According to r2SCAN, Sr2MgGa4Sn3 (space group P-4m2) has a plasma frequency of 4.65 eV, a rms Fermi velocity of 8.44 ×10⁵ m/s, a resistivity times mean free path of 20.8 ×10⁻¹⁶ Ω m², a lowest plasma frequency of 1.80 eV, a highest plasma frequency of 5.55 eV and a resistivity times mean free path along best axis of 15.1 ×10⁻¹⁶ Ω m².
At the r2SCAN level, Hf2CoNi (space group Fm-3m) shows a plasma frequency of 4.21 eV, a rms Fermi velocity of 3.88 ×10⁵ m/s, a resistivity times mean free path of 11.4 ×10⁻¹⁶ Ω m² and a spin polarisation of current of 9 %.
At the r2SCAN level, Cu2Au2In (space group C2/m) shows a plasma frequency of 8.25 eV, a rms Fermi velocity of 11.9 ×10⁵ m/s, a resistivity times mean free path of 8.92 ×10⁻¹⁶ Ω m², a lowest plasma frequency of 7.99 eV, a highest plasma frequency of 8.61 eV and a resistivity times mean free path along best axis of 8.37 ×10⁻¹⁶ Ω m².
At the r2SCAN level, CoIrTe6 (space group R-3) shows a plasma frequency of 3.13 eV, a rms Fermi velocity of 4.90 ×10⁵ m/s, a resistivity times mean free path of 26.2 ×10⁻¹⁶ Ω m², a lowest plasma frequency of 2.85 eV, a highest plasma frequency of 3.64 eV and a resistivity times mean free path along best axis of 20.4 ×10⁻¹⁶ Ω m².
At the r²SCAN+rVV10 level, La4As2PSe (space group P2/m) shows a plasma frequency of 3.33 eV, a rms Fermi velocity of 6.85 ×10⁵ m/s, a resistivity times mean free path of 30.5 ×10⁻¹⁶ Ω m², a lowest plasma frequency of 3.29 eV, a highest plasma frequency of 3.35 eV and a resistivity times mean free path along best axis of 29.9 ×10⁻¹⁶ Ω m².
According to r2SCAN, CuZn2MnS4 (space group I-42m) has a plasma frequency of 2.34 eV, a rms Fermi velocity of 3.31 ×10⁵ m/s, a resistivity times mean free path of 33.3 ×10⁻¹⁶ Ω m², a lowest plasma frequency of 1.84 eV, a highest plasma frequency of 2.55 eV and a resistivity times mean free path along best axis of 28.2 ×10⁻¹⁶ Ω m².
According to r2SCAN, ZrAgZn10 (space group Pmmm) has a plasma frequency of 4.12 eV, a rms Fermi velocity of 6.37 ×10⁵ m/s, a resistivity times mean free path of 20.5 ×10⁻¹⁶ Ω m², a lowest plasma frequency of 3.60 eV, a highest plasma frequency of 4.98 eV and a resistivity times mean free path along best axis of 15.6 ×10⁻¹⁶ Ω m².
According to r2SCAN, Nb4MoRh5 (space group Pmmm) has a plasma frequency of 6.55 eV, a rms Fermi velocity of 5.61 ×10⁵ m/s, a resistivity times mean free path of 6.86 ×10⁻¹⁶ Ω m², a lowest plasma frequency of 5.68 eV, a highest plasma frequency of 7.06 eV and a resistivity times mean free path along best axis of 6.00 ×10⁻¹⁶ Ω m².
According to r2SCAN, ZrNi2Al3 (space group P6/mmm) has a plasma frequency of 4.44 eV, a rms Fermi velocity of 5.27 ×10⁵ m/s, a resistivity times mean free path of 13.9 ×10⁻¹⁶ Ω m², a lowest plasma frequency of 4.31 eV, a highest plasma frequency of 4.68 eV and a resistivity times mean free path along best axis of 13.7 ×10⁻¹⁶ Ω m².
According to r2SCAN, CaSc2Ga6 (space group Immm) has a plasma frequency of 2.18 eV, a rms Fermi velocity of 4.04 ×10⁵ m/s, a resistivity times mean free path of 44.5 ×10⁻¹⁶ Ω m², a lowest plasma frequency of 1.74 eV, a highest plasma frequency of 2.70 eV and a resistivity times mean free path along best axis of 31.3 ×10⁻¹⁶ Ω m².
According to r2SCAN, BaRu4Sn6 (space group I-42m) has a plasma frequency of 1.05 eV, a rms Fermi velocity of 1.39 ×10⁵ m/s, a resistivity times mean free path of 69.8 ×10⁻¹⁶ Ω m², a lowest plasma frequency of 0.90 eV, a highest plasma frequency of 1.31 eV and a resistivity times mean free path along best axis of 47.0 ×10⁻¹⁶ Ω m².
According to r2SCAN, Nb4V3Mo4 (space group C2/m) has a plasma frequency of 5.76 eV, a rms Fermi velocity of 4.68 ×10⁵ m/s, a resistivity times mean free path of 7.60 ×10⁻¹⁶ Ω m², a lowest plasma frequency of 5.29 eV, a highest plasma frequency of 6.43 eV and a resistivity times mean free path along best axis of 6.31 ×10⁻¹⁶ Ω m².
At the r2SCAN level, CaCu5-type LaCu5 shows a plasma frequency of 5.06 eV, a rms Fermi velocity of 4.98 ×10⁵ m/s, a resistivity times mean free path of 10.4 ×10⁻¹⁶ Ω m², a lowest plasma frequency of 4.08 eV, a highest plasma frequency of 6.59 eV and a resistivity times mean free path along best axis of 6.64 ×10⁻¹⁶ Ω m².
At the r2SCAN level, La3Au4Zn2 (space group C2/m) shows a plasma frequency of 3.90 eV, a rms Fermi velocity of 4.34 ×10⁵ m/s, a resistivity times mean free path of 16.5 ×10⁻¹⁶ Ω m², a lowest plasma frequency of 3.24 eV, a highest plasma frequency of 4.26 eV and a resistivity times mean free path along best axis of 14.2 ×10⁻¹⁶ Ω m².
According to r2SCAN, HfZrSi (space group P-62m) has a plasma frequency of 2.85 eV, a rms Fermi velocity of 3.94 ×10⁵ m/s, a resistivity times mean free path of 24.5 ×10⁻¹⁶ Ω m², a lowest plasma frequency of 1.78 eV, a highest plasma frequency of 4.24 eV and a resistivity times mean free path along best axis of 10.9 ×10⁻¹⁶ Ω m².
According to r2SCAN, Fe2RuGe (space group F-43m) has a plasma frequency of 4.94 eV, a rms Fermi velocity of 4.53 ×10⁵ m/s, a resistivity times mean free path of 10.5 ×10⁻¹⁶ Ω m² and a spin polarisation of current of 37 %.
At the r2SCAN level, Zn3Ga (space group Pm-3m) shows a plasma frequency of 11.48 eV, a rms Fermi velocity of 16.5 ×10⁵ m/s and a resistivity times mean free path of 6.28 ×10⁻¹⁶ Ω m².
At the r2SCAN level, Ba2AgAu4Zn3 (space group P-4m2) shows a plasma frequency of 4.70 eV, a rms Fermi velocity of 7.19 ×10⁵ m/s, a resistivity times mean free path of 16.9 ×10⁻¹⁶ Ω m², a lowest plasma frequency of 3.90 eV, a highest plasma frequency of 5.05 eV and a resistivity times mean free path along best axis of 15.0 ×10⁻¹⁶ Ω m².
According to r2SCAN, Ca2Pd3Ge4Si (space group P-4m2) has a plasma frequency of 4.34 eV, a rms Fermi velocity of 6.11 ×10⁵ m/s, a resistivity times mean free path of 17.0 ×10⁻¹⁶ Ω m², a lowest plasma frequency of 2.93 eV, a highest plasma frequency of 4.90 eV and a resistivity times mean free path along best axis of 13.9 ×10⁻¹⁶ Ω m².
According to r2SCAN, La2Pd4GaAs3 (space group P-4m2) has a plasma frequency of 4.07 eV, a rms Fermi velocity of 5.47 ×10⁵ m/s, a resistivity times mean free path of 17.0 ×10⁻¹⁶ Ω m², a lowest plasma frequency of 3.36 eV, a highest plasma frequency of 4.39 eV and a resistivity times mean free path along best axis of 14.7 ×10⁻¹⁶ Ω m².
At the r2SCAN level, Y3Mg3Pd2Al (space group P-62m) shows a plasma frequency of 3.76 eV, a rms Fermi velocity of 3.92 ×10⁵ m/s, a resistivity times mean free path of 15.4 ×10⁻¹⁶ Ω m², a lowest plasma frequency of 2.51 eV, a highest plasma frequency of 5.45 eV and a resistivity times mean free path along best axis of 7.76 ×10⁻¹⁶ Ω m².
At the r2SCAN level, Ag12ZnSn3 (space group P4/mmm) shows a plasma frequency of 6.88 eV, a rms Fermi velocity of 10.8 ×10⁵ m/s, a resistivity times mean free path of 11.7 ×10⁻¹⁶ Ω m², a lowest plasma frequency of 6.57 eV, a highest plasma frequency of 7.03 eV and a resistivity times mean free path along best axis of 11.2 ×10⁻¹⁶ Ω m².
At the r2SCAN level, Ti4NiIr (space group P4/mmm) shows a plasma frequency of 3.93 eV, a rms Fermi velocity of 3.92 ×10⁵ m/s, a resistivity times mean free path of 12.8 ×10⁻¹⁶ Ω m², a lowest plasma frequency of 2.72 eV, a highest plasma frequency of 4.41 eV and a resistivity times mean free path along best axis of 10.3 ×10⁻¹⁶ Ω m².
At the r2SCAN level, ScZr3Ni8 (space group R3m) shows a plasma frequency of 2.96 eV, a rms Fermi velocity of 2.52 ×10⁵ m/s, a resistivity times mean free path of 15.2 ×10⁻¹⁶ Ω m², a lowest plasma frequency of 2.77 eV, a highest plasma frequency of 3.05 eV and a resistivity times mean free path along best axis of 14.3 ×10⁻¹⁶ Ω m².